compound	symmetry	case	method	remark	mean electron mass [m_e]
ordered MoS1.5Se0.5	P3m1	(0001) biaxial strain, ε = +1.5%	LAK	-	0.62
ordered SrHf0.5Ti0.5O3	Pmm2	-	DFT-PBE	-	1.51
Ba2H3NO6	P-62m	+2% uniaxial strain along [0001], other dimensions held	PBE+D4	-	4.07
Cd5S2Se2Te	I-4m2	-1.5% uniaxial strain along [001]	DFT-PBEsol	-	0.06
Y4Sc2InGaN8	Cm	-	DFT-r2SCAN	-	0.34
HfOS	P213	(001) biaxial strain, ε = +1.5%	DFT-PBEsol	-	0.88
aluminum tantalum oxide AlTaO4	Cmc21	under +2.25% shear between [001] and [010]	DFT-r2SCAN	doubtful	2.30
TiGeO4	R-3m	-	SCAN	-	3.33